Simulation summary

bare TiN(100) versus amorphous SiO2 with 4.1 OH per nm², initial uptake of MoOF4 after the inhibitor acetylacetone (enol) (100 Pa; a layer with a one-molecule gap in each cell wherever it stays), precursor at 10 Pa
functional: transition-state theory on optB88-vdW//r2SCAN+rVV10 (no better than guessing on published processes)
remark: r2SCAN+rVV10 missed its lab check on sticking probabilities; first steps on ideal surfaces, not a film's selectivity; one patch of a glass that a learned potential made; the slab has a lower form; this approach missed its lab check on selectivity; uptake on TiN(100) may be too high
orders of magnitude in uptake-rate ratio, TiN(100) over SiO₂, at 250 °C: 0.1
orders of magnitude in uptake-rate ratio, TiN(100) over SiO₂, at 400 °C: 0.8
orders of magnitude in uptake-rate ratio, TiN(100) over SiO₂, at 550 °C: 1.5